{"formula": "AsBGaN", "sg": "#187", "xc": "evGW@r²SCAN", "computed smallest direct gap [eV]": 0.600}
{"formula": "Cd4MgS2Se3", "sg": "#160", "xc": "PET-MAD-S 1.6+D3(BJ) (machine-learned potential)", "bulk modulus [GPa]": 54}
{"formula": "Al2N3Sc", "sg": "#44", "xc": "r2SCAN meta-GGA", "remark": "without LO-TO splitting", "highest zone-center phonon frequency [cm-1]": 697}
{"formula": "Ni2In-type magnesium stannide", "xc": "DFT-LDA", "density of states within about 0.2 eV of the Fermi level [states/eV per atom]": 0.389}